| formula | space group | system | functional | remark | γ_surf [J m⁻²] |
|---|---|---|---|---|---|
| AlSiO3 | P-31m | (10-10) surface, 4.1 Å film | vdW-DF3-opt2 | doubtful: it includes the strain energy of another functional's geometry | 1.58 |
| Ca2YAu2AgIn3(010) | Amm2, #38 | d_slab = 20.3 Å | r²SCAN+SOC | doubtful: it includes the strain energy of another functional's geometry | 1.01 |
| HgSe(100) | Pmn21, #31 | d_slab = 15.8 Å | PET-OMAD-S (machine-learned potential) | - | -0.06 |
| RhPtCu2 | R3m | (11-20) surface, 8.0 Å film | DFT-r2SCAN | - | 2.09 |
| PdAuIn2(110) | Fm-3m, #225 | d_slab = 7.0 Å | TM | doubtful: it includes the strain energy of another functional's geometry | 0.92 |
| Y2AuCuSi2(11-20) | P-6m2, #187 | d_slab = 4.2 Å | DFT-r2SCAN | - | 1.45 |
| TaIrSi | Pnma | (001) surface, 10.9 Å film | PET-MAD-S 1.6 (machine-learned potential) | - | 2.91 |
| ordered Sn0.5Ge0.5O2(100) | Pmmm, #47 | d_slab = 7.6 Å | BEEF-vdW | doubtful: it includes the strain energy of another functional's geometry | 1.58 |
| GaB2P3 | Imm2 | (100) surface, 5.1 Å film | r²SCAN+SOC | doubtful: it includes the strain energy of another functional's geometry | 1.33 |
| Ti3NSe(110) | Cmcm, #63 | d_slab = 12.2 Å | SevenNet-0 (machine-learned potential) | - | 1.55 |
| MgTi2Pt2(100) | P4/mbm, #127 | d_slab = 3.8 Å | DFT-r2SCAN | - | 2.01 |
| Ag2CdSiSeTe3(010) | Cm, #8 | d_slab = 13.1 Å | DFT-PBEsol | - | 0.39 |
| Pb7S5Se2 | P-1 | (100) surface, 8.2 Å film | DFT-r2SCAN | - | 0.37 |
| Mg3La3Au2In | P-62m | (10-10) surface, 6.5 Å film | DFT-PBEsol | - | 1.08 |
| Ta8Pd(100) | I4/mmm, #139 | d_slab = 9.6 Å | HISS | doubtful: it includes the strain energy of another functional's geometry | 3.46 |
| MgRu2Al3(101) | P4/mmm, #123 | d_slab = 11.7 Å | DFT-r2SCAN | - | 2.30 |
| L12 MnNi3(311) | Pm-3m, #221 | d_slab = 5.3 Å | DFT-PBEsol | - | 2.84 |
| CaLaNiCu(110) | Amm2, #38 | d_slab = 5.7 Å | DFT-PBEsol | - | 0.70 |
| PbCdOCl2(010) | P21/c, #14 | d_slab = 12.0 Å | r²SCAN+rVV10 | - | 0.35 |
| Ag3AuSe2 | R32 | (10-10) surface, 4.2 Å film | PET-OMAD-S (machine-learned potential) | - | 0.22 |
| Fe5Pt2Pd2Ni | P4mm | (110) surface, 3.7 Å film | SevenNet-0 (machine-learned potential) | - | 1.42 |
| MgZrN2 | I41/amd | (110) surface, 11.0 Å film | DFT-r2SCAN | - | 2.77 |
| V5Ru6Si(010) | Cmmm, #65 | d_slab = 12.7 Å | DFT-HSE06 | doubtful: it includes the strain energy of another functional's geometry | 2.71 |
| BaZnSe2(001) | Pnma, #62 | d_slab = 15.2 Å | DFT-r2SCAN | - | 0.55 |
| RbAuBr4(001) | P21/c, #14 | d_slab = 13.1 Å | mBEEF | doubtful: it includes the strain energy of another functional's geometry | 0.10 |
| Hf2Co4Ga3(010) | C2/m, #12 | d_slab = 8.6 Å | DFT-r2SCAN | doubtful: it includes the strain energy of another functional's geometry | 1.76 |
| YScAs | P4/nmm | (100) surface, 10.2 Å film | DFT (LDA) | doubtful: it includes the strain energy of another functional's geometry | 1.46 |
| WFe2Al | P4/mmm | (110) surface, 4.0 Å film | DFT-HSE06 | doubtful: it includes the strain energy of another functional's geometry | 1.22 |
| Ca2CuO3(100) | Immm, #71 | d_slab = 6.5 Å | DFT-HSE06 | doubtful: it includes the strain energy of another functional's geometry | 1.37 |
| InAlPSb(010) | P21/m, #11 | d_slab = 9.9 Å | DFT-r2SCAN | - | 0.38 |
| Hf2NiC(110) | Cmcm, #63 | d_slab = 16.4 Å | MACE-MPA-0 (machine-learned potential) | - | 2.27 |
| ScSeS(001) | C2/m, #12 | d_slab = 5.0 Å | DFT-r2SCAN | - | 0.26 |